Computed values

Calculations on the (010) surface of PtPdGeSi (P21/m) (5.4 Å film) with DFT-r2SCAN (remark: doubtful: it includes the strain energy of another functional's geometry) yield a surface energy σ of 1.37 J/m2.